{"compound": "TaNbRe2Si8", "space_group": "P-1, triclinic", "method": "LDA", "remark": "doubtful: it includes the strain energy of another functional's geometry", "alloy formation enthalpy from the C2/m parent compounds NbReSi4 and TaReSi4 [meV atom⁻¹]": -0.208}